Calculated properties

1. (110) YSc₂In₂N₅ surface in I4/mmm, No. 139, 4.6 Å thick layer: r²SCAN specific surface energy 1.04 J/m²
2. (010) Mg₂CdZnO₄ surface in Cm, No. 8, 5.0 Å thick layer: r²SCAN specific surface energy 1.23 J/m²
3. (010) NiCu₂Sn₄ surface in C2/m, No. 12, 10.3 Å thick layer: r2SCAN+rVV10 specific surface energy 1.07 J/m²
4. (100) K₂MgSnTe₄ surface in I4̄2m, No. 121, 4.3 Å thick layer: PBEsol+D3(BJ) (remark: doubtful: it includes the strain energy of another functional's geometry) specific surface energy 0.43 J/m²